Simulation summary

Within MS-B86bl, ZnSnSCl2 (Cmcm, No. 63) is found to have a hole mass (harmonic mean over directions) of 1.672 m_e.